DFT results

Formula  Symmetry  Theory  Remark  Energy of mixing from PbZrO3 and BaZrO3 in the R-3 structure [meV/atom]
BaPbZr2O6  R3  r2SCANh  doubtful: it includes the strain energy of another functional's geometry  3.793